Simulation summary

Formula; Space group; Functional; Result
FeNbO4; C2/m; r²SCAN+U; conduction-band effective mass 3.90 mₑ
Cs3K(TeO3)2; P-3m1; r²SCAN+rVV10; "number of electrons in occupied 5p states per Te atom 2.1; Te 5p-band center vs. VBM (occupied states) -3.39 eV; number of electrons in occupied 2p states per O atom 5.1; O 2p-band center vs. VBM (occupied states) -1.46 eV"
RuP3; P-1; HSE06 hybrid DFT; calculated bandgap 1.93 eV
K2MgSi3O8; P1; r²SCAN + spin-orbit coupling; Eg (r2SCAN+SOC) 5.14 eV
Pd4Cu7Ag; P-1; r2SCAN meta-GGA; "electric field gradient (EFG) Vzz at silver nuclei -4.10 ×10²¹ V/m²; asymmetry parameter of the electric field gradient at Ag 0.75"
Y6SnSb5; C2/m; r²SCAN+rVV10; "CIE L* 65; redness (a*) 1; b* value -3; CIELAB chroma 4"
BaRh2O6; P-31m; r2SCAN meta-GGA; V/N 14.7 Å³/atom
K3MoCl6; P21/c; r²SCAN+U+rVV10; second-order elastic constant C46 -1.8 GPa
YAg2GaS4; P1; r2SCAN meta-GGA; "second-order elastic constant C24 -0.8 GPa; second-order elastic constant C25 2.3 GPa; second-order elastic constant C26 -0.7 GPa; second-order elastic constant C34 -1.8 GPa; second-order elastic constant C35 1.9 GPa; second-order elastic constant C36 5.6 GPa"
MnTeS2; P2/m; r²SCAN+rVV10; "electric field gradient (EFG) Vzz at tellurium nuclei -58.2 ×10²¹ V/m²; asymmetry parameter of the electric field gradient at Te 0.25"
K2UI8; C2/m; r²SCAN+rVV10; I 5p-band center vs. VBM (occupied states) -1.76 eV
C16H18Cl2N2O10Pd; P-1; r²SCAN+rVV10; "electron effective mass mn* (density of states) 5.0 mₑ; conduction band effective density of states Nc at 300 K 2.8e+20 cm⁻³; gap to the next-higher conduction band 0.00 eV; effective mass of a hole (m*h) 4.5 mₑ; density-of-states mass md* for holes 6.3 mₑ; 300 K effective density of valence-band states NV 4e+20 cm⁻³"